First-principles data

crystal	system	method	remark	Hf 4f7/2 BE (vs. E_vac of the adsorbate-free surface, one-point calibration to experiment) [eV]
hydroxylated α-Al2O3(0001), with 15.3 bridging OH per nm²	Hf atom (bonded to 4 F, and to 3 O of the surface) of intact adsorbed HfF4, coverage 0.73 per nm²	HSE06 ΔSCF on r2SCAN+rVV10 geometries	its lab check passed, but had no case like this; its calibration, in a metal, may not carry over; less sure for a transition metal in a compound	20.85